Within PBEsol, the (001) surface of SrZrO3 [Pnma] (11.5 Å film) is found to have an ionization potential (IP) of 5.84 eV.